Computed values

We ran PBE0-D3(BJ) on r2SCAN+rVV10 geometries on the reaction Si-CH3 + NH3 → Si-NH2 + CH4 of one molecule with one Si-CH3 bond in Si₂₇C₁₈O₄₅H₅₄ model of organosilicate glass (SiCOH) with a methyl-to-silicon ratio of 2:3 (attack at the Si of one SiO3C1 unit, 1.83 Å bond picked for low final-state energy, leaving C attached to 3 H and 1 Si at 110°, 111° and 113° to this bond) (remark: not checked against measurements; the glass is a bond-switching model) and found that its initial-state energy (molecule next to the bond) referenced to the free gas and the bare glass is -0.21 eV. We ran rev-vdW-DF2 on r2SCAN+rVV10 geometries on the reaction Si-CH3 + H2O → Si-OH + CH4 of one molecule with one Si-CH3 bond in OSG network (SiCOH) of composition Si₂₂C₂₂O₃₃H₆₆ with as many CH3 groups as silicon atoms (attack at the Si of one SiO3C1 unit, 1.83 Å bond picked for low final-state energy, leaving C attached to 3 H and 1 Si at 108°, 111° and 113° to this bond) (remark: not checked against measurements; the glass is a bond-switching model) and found that its initial-state energy (molecule next to the bond) referenced to the free gas and the bare glass is 0.01 eV. We ran r2SCAN on r2SCAN+rVV10 geometries on the reaction P-O + H2O → P-OH + H-O of one molecule with one P-O bond in BPSG with an atomic ratio B:P:Si = 3:2:14 (modeled as Si₂₈B₆P₄O₇₅) (for one 1.56 Å bond taken as typical, with O (linking 1 P and 1 Si at 151°) displaced from the attacked P (4-fold coordinated by O)) (remark: not checked against measurements; the glass is a bond-switching model; other bonds change too) and found that its initial-state energy (molecule next to the bond) referenced to the free gas and the bare glass is -0.78 eV. We ran r2SCAN on r2SCAN+rVV10 geometries on the reaction Si-O + NH3 → Si-NH2 + H-O of one molecule with one Si-O bond in phosphosilicate glass with one P to eight Si (modelled as Si32P4O74) (at one 1.61 Å bond picked as typical, with the attacked Si bonded to 4 O, and the leaving O to 2 Si at an angle of 156° to the bond) (remark: not checked against measurements; the glass is a bond-switching model) and found that its initial-state energy (molecule next to the bond) referenced to the free gas and the bare glass is 0.05 eV. When the reaction Si-CH3 + CH3OH → Si-OCH3 + CH4 of one molecule with one Si-CH3 bond in amorphous hydrogenated silicon carbonitride (a-SiCN:H) containing 39 at.% hydrogen (Si₃₆N₂₂C₂₈H₅₄ model) (scission of one 1.87 Å bond chosen for its low-lying transition state, with 2 N and 2 C around the attacked silicon and 3 H and 1 Si around the leaving carbon, whose other bonds lie 109°, 110° and 114° from it) is calculated with r2SCAN+rVV10 (remark: not checked against measurements; the glass is a bond-switching model), the initial-state energy (molecule next to the bond) referenced to the free gas and the bare glass is -0.41 eV. We ran r2SCAN on r2SCAN+rVV10 geometries on the reaction Si-O + NH3 → Si-NH2 + H-O of one molecule with one Si-O bond in Al₂SiO₅ with an amorphous structure (for one 1.57 Å bond taken as typical, with O (linking 1 Si and 1 Al at 162°) displaced from the attacked Si (4-fold coordinated by O)) (remark: not checked against measurements; a learned potential made the glass; other bonds change too; the search is unsure in glasses with a metal) and found that its initial-state energy (molecule next to the bond) referenced to the free gas and the bare glass is -1.51 eV. When the reaction Ta-O + HF → Ta-F + H-O of one molecule with one Ta-O bond in Ta₂O₅ with an amorphous structure (one scissile bond of 2.06 Å selected for a low-lying transition state, with 5 O around the target Ta and 2 Ta around the leaving O, whose other bond is at 139° to it) is calculated with PBE0-D3(BJ) on r2SCAN+rVV10 geometries (remark: not checked against measurements; a learned potential made the glass; other bonds change too; the search is unsure in glasses with a metal), the initial-state energy (molecule next to the bond) referenced to the free gas and the bare glass is -0.22 eV. We ran rev-vdW-DF2 on r2SCAN+rVV10 geometries on the reaction B-C + H2 → B-H + H-C of one molecule with one B-C bond in amorphous SiBCN containing 8 atomic percent hydrogen (modeled as Si₂₈B₂₄N₅₄C₈H₁₀) (single typical site: bond length 1.57 Å, B under attack with 2 N and 1 C neighbors, departing C with 2 B and 2 Si neighbors at 108°, 113° and 114° to the bond) (remark: not checked against measurements; the glass is a bond-switching model; this glass's gap and easiest reactions may be those of defects) and found that its initial-state energy (molecule next to the bond) referenced to the free gas and the bare glass is 0.41 eV.